Calculated properties

We ran DFT-r2SCAN on Mn<sub>4</sub>MoV (space group C2) and found that its avg. Bader charge (V) is 0.88 e, its avg. Bader charge (Mo) is -0.07 e and its avg. Bader charge (Mn) is -0.20 e. We ran DFT-r2SCAN on Cu<sub>3</sub>Pr<sub>3</sub>Sb<sub>4</sub> (space group I-43d) and found that its magnitude of C<sub>Q</sub>(Sb) is 236 MHz and its highest Sb NQR frequency is 70.8 MHz. We ran DFT-r2SCAN on Ga<sub>2</sub>Pd<sub>4</sub>Y<sub>2</sub>Ca (space group C2/m) and found that its d<sub>NN</sub>(Pd–Ga) is 2.53 Å, its d<sub>NN</sub>(Y–Pd) is 2.82 Å and its d<sub>NN</sub>(Ca–Pd) is 2.99 Å. We ran r2SCAN+rVV10 on MnBiRbTe<sub>3</sub> (space group P2<sub>1</sub>/m) and found that its magnitude of C<sub>Q</sub>(Bi) is 66.7 MHz, its highest Bi NQR frequency is 11.1 MHz, its V<sub>zz</sub>(Mn) is -1.18 ×10²¹ V/m², its asymmetry parameter η of the Mn EFG tensor is 0.02, its magnitude of C<sub>Q</sub>(Mn) is 9.42 MHz and its highest Mn NQR frequency is 2.82 MHz. We ran DFT-r2SCAN on GaZn<sub>7</sub>Ag<sub>3</sub> (space group P3m1) and found that its electronic DOS at the Fermi energy is 0.26 per eV per atom. When TiZr<sub>2</sub>C<sub>2</sub> (space group C2/m) is calculated with DFT-r2SCAN, the real permittivity ε′ at 633 nm is 4.1 and the imaginary part of the dielectric constant at a wavelength of 633 nm is 11. When Zn<sub>3</sub>Co<sub>2</sub>Hf<sub>3</sub> (space group P-62m) is calculated with DFT-r2SCAN, the absorptive part of the interband relative permittivity at 0.5 eV is 98, the absorptive part of the interband relative permittivity at 0.75 eV is 60, the absorptive part of the interband relative permittivity at 1 eV is 38, the absorptive part of the interband relative permittivity at 1.25 eV is 30, the absorptive part of the interband relative permittivity at 1.5 eV is 22 and the absorptive part of the interband relative permittivity at 2 eV is 21. We ran DFT-r2SCAN on Pt<sub>2</sub>ThB<sub>2</sub>C (space group I4/mmm) and found that its average Bader volume of Th is 19.5 Å^3, its average Bader volume of Pt is 18.0 Å^3, its average Bader volume of B is 5.2 Å^3 and its average Bader volume of C is 14.1 Å^3. When AgPdSr<sub>2</sub>P<sub>2</sub> (space group P-6m2) is calculated with DFT-r2SCAN, the calculated band gap E<sub>g</sub> is 0.00 eV. When YBa<sub>2</sub>Te<sub>3</sub> (space group C2/m) is calculated with DFT-HSE06, the bandgap calculated with spin–orbit coupling (SOC) is 0.00 eV. We ran DFT-r2SCAN on GaNiSr (space group C2/m) and found that its reflectance at a wavelength of 450 nm is 51 %, its reflectance at a wavelength of 550 nm is 56 %, its reflectance at a wavelength of 633 nm is 56 % and its reflectance at a wavelength of 650 nm is 55 %. When Sn<sub>5</sub>Ga<sub>2</sub>Ca<sub>5</sub> (space group C2/m) is calculated with DFT-r2SCAN, the avg. Bader charge (Ca) is 1.35 e, the avg. Bader charge (Ga) is -0.50 e and the avg. Bader charge (Sn) is -1.15 e.